Calculated properties

Compound & Symmetry & Functional & Root-mean-square Fermi velocity [10⁵ m/s] & Plasma frequency along a [eV] & Plasma frequency along b [eV] & Plasma frequency along c [eV] \\
\hline
cubic Fe7Co8Al & Pm-3m & r²SCAN & 7.81 & 5.70 & 5.70 & 5.70 \\
TaFeCo & Imma & r²SCAN & 2.50 & 3.73 & 3.55 & 3.79 \\